clean Cu(111), H2 adsorbed on a full inhibitor layer of butyl(dimethylamino)dimethylsilane (bound by SiMe2(nBu)(NMe2) → SiC8H20N* + ½ H2; 1.3 per nm²), 1.48 nm² supercell by r2SCAN+rVV10 -> nearest-neighbor distance from the molecule's H to surface Cu 3.18 angstrom, net QTAIM (Bader) charge of the adsorbed species -0.02 e
Cu2O(100) with a bridging OH density of 5.6 nm⁻², as a model of the native oxide on Cu, bis(ethylcyclopentadienyl)ruthenium adsorbed on a full inhibitor layer of 3-hexyne (bound by hexyne + H* → C6H11*; 2.8 per nm²), less one molecule per cell,, 1.43 nm² supercell by r2SCAN+rVV10 -> nearest-neighbor distance from the molecule's H to surface Cu 2.71 angstrom, Ru height of the precursor above the pristine layer's top heavy atom -0.4 angstrom, net QTAIM (Bader) charge of the adsorbed species 0.00 e